Within PBE, zinc-blende BeS in F-43m (remark: without LO-TO splitting) is found to have a top zone-centre optical mode of 561 cm⁻¹. Zn4S3Se in P3m1, No. 156 (at 3 GPa) was studied in PBEsol (remark: without LO-TO splitting), where its top zone-centre optical mode equals 351 cm⁻¹. Within PBE+D3(BJ), AgPbAlAs2 in Pmmm is found to have an atomic volume of 27.1 A^3/atom. Within r²SCAN, InSc2YN4 in I4/mmm, No. 139 is found to have a density of 5.763 g/cc, a mean nearest-neighbour (NN) spacing of 2.310 angstrom, a lattice parameter a of 4.667 angstrom, a length of lattice vector c of 9.250 angstrom and a mean distance d_avg of the 6 nearest atoms from the In site of 2.323 angstrom.